| formula | symmetry | theory | remark | energy of mixing from CsYIn2Br6 and CsYIn2I6 in the R3 structure [meV/atom] |
|---|---|---|---|---|
| CsYIn₂I₂Br₄ | P1 | DFT (LDA) | doubtful: the cell and its end members may not have kept one structure | -16.06 |